{"compound": "AlN", "system": "Ir_Al, charge 0, spin 1, about C3v symmetry, nucleus: Al with 4 N at 1.88 to 1.91 Å, 3.21 Å from the atom with the most spin, mean of 3 alike", "method": "hybrid DFT (HSE06)", "quadrupole coupling eQVzz/h of ²⁷Al [MHz]": 2.72, "field-gradient asymmetry η": 0.43, "net spin on the atom (in its Voronoi cell) [electrons]": 0.004, "net s spin on the atom (in its PAW sphere) [electrons]": 0.001, "net p spin on the atom (in its PAW sphere) [electrons]": 0.002}
{"compound": "α-Al2O3", "system": "Sc_Al, charge +1, spin 1/2, about C1 symmetry, nucleus: Al with 6 O at 1.82 to 2.01 Å, 2.01 Å from the atom with the most spin", "method": "hybrid DFT (HSE06)", "quadrupole coupling eQVzz/h of ²⁷Al [MHz]": 3.81, "field-gradient asymmetry η": 0.73, "net spin on the atom (in its Voronoi cell) [electrons]": -0.005, "net s spin on the atom (in its PAW sphere) [electrons]": -0.001, "net p spin on the atom (in its PAW sphere) [electrons]": -0.002, "net d spin on the atom (in its PAW sphere) [electrons]": -0.001}